Calculated properties

[r2SCAN+rVV10 with HSE06 band edges] Ti8C5 (01-12) [R-3m] contact to Xe (100) [Fm-3m] (remark: this method failed a lab check: a barrier's change between two metals on one substrate): electron Schottky barrier = 1.58 eV, hole Schottky barrier = 5.39 eV
[r2SCAN+rVV10 with HSE06 band edges] Cd (0001) [P6_3/mmc] contact to AlN (10-10) [P6_3mc] (remark: this method failed a lab check: a barrier's change between two metals on one substrate): electron Schottky barrier = 2.73 eV, hole Schottky barrier = 2.92 eV
[r2SCAN with hybrid band edges] GaN with an Al0.7B0.3N overlayer (remark: a learned potential made the glass; this method failed a lab check: barrier for electrons): CBO (insulator minus the semiconductor) = 1.55 eV
[r2SCAN+rVV10 with HSE06 band edges] Ti2GaC (0001) [P6_3/mmc] contact to MgSb2O6 (101) [P4_2/mnm] (remark: this method failed a lab check: a barrier's change between two metals on one substrate): electron Schottky barrier = -0.222 eV, hole Schottky barrier = 3.49 eV
[r2SCAN+rVV10 with HSE06 band edges] FeCo (110) [Pm-3m] contact to BaTiO3 (010) [Amm2] (remark: this method failed a lab check: a barrier's change between two metals on one substrate): electron Schottky barrier = 0.125 eV, hole Schottky barrier = 3.39 eV
[r2SCAN+rVV10 with HSE06 band edges] P213 CoSi(110) on P42/nmc ZrO2(100) (remark: this method failed a lab check: a barrier's change between two metals on one substrate): electron Schottky barrier = 1.25 eV, hole Schottky barrier = 4.44 eV
[r2SCAN+rVV10 with HSE06 band edges] Fm-3m Pt(110) on Pnma PbCl2(001), fit 2 (remark: this method failed a lab check: a barrier's change between two metals on one substrate): electron Schottky barrier = 1.31 eV, hole Schottky barrier = 2.95 eV
[r2SCAN+rVV10 with HSE06 band edges] monolayer WSi2N4 on Cu(111) (remark: this method failed a lab check: a barrier's change between two contacts, against spectra): electron Schottky barrier = 1.26 eV, hole Schottky barrier = 1.44 eV